DFT results

According to PBEsol, a neutral Si-on-W antisite (SiW) (next to 2 Ge and 8 Si) in ordered WSi1.5Ge0.5 (No. 38) (36-atom supercell) has a D(E) averaged from about 0.4 eV below to about 0.4 eV above EF of 0.243 states/eV per atom.

At the r2SCAN+rVV10 level, the (010) facet of W3Ag (No. 65) (6.6 Å thick film) shows a D(E) averaged from about 0.2 eV below to about 0.2 eV above EF of 0.822 states/eV per atom.

According to MACE-MPA-0 (machine-learned potential), the (010) facet of YTaO4 (No. 14) (4.9 Å thick film) has a surface formation energy of 0.70 J m-2.

At the LDA level, PtPdSe2S2 (No. 14) shows a formation energy from the elements of -0.34 eV/atom.

At the LDA level, Pt3IrSi4 (No. 8) shows a D(E) averaged from about 0.4 eV below to about 0.4 eV above EF of 0.232 states/eV per atom.

At the HSE06 level, the (11-20) surface of Al2AsBi (R3m) (8.6 Å film) shows an EA of 3.72 eV.

According to r2SCAN, a sheet of CdGeSe2 (R3m) (1 layer) (remark: doubtful) has an EA of 5.80 eV.

According to r2SCAN, ZrTiN (No. 31) has a D(E) averaged from about 0.4 eV below to about 0.4 eV above EF of 0.484 states/eV per atom.